Computed values

Calculations on solid C16H36N2O2Sb2 (SMILES CC(C)(C)[O][Sb]12=[Sb]([O]C(C)(C)C)([N]1C(C)(C)C)[N]2C(C)(C)C) (molecular crystal, space group P21/c, 2 formula units per primitive cell) with rev-vdW-DF2 yield a mean bond length ⟨d(Sb–O)⟩ of 2.034 Å, a mean bond length ⟨d(Sb–N)⟩ of 2.054 Å, a mean Sb-Sb bond length of 3.185 Å, a shortest intermolecular d(Sb···H) of 3.09 Å, a shortest intermolecular d(Sb···C) of 3.91 Å and a nearest H–H distance between neighbouring molecules of 2.14 Å.